AlGa3S2Se4 [#1] by HSE (remark: doubtful: it includes the strain energy of another functional's geometry) -> mixing energy relative to Ga2SSe2 and Al2SSe2 in the Imm2 structure 1.313 meV per atom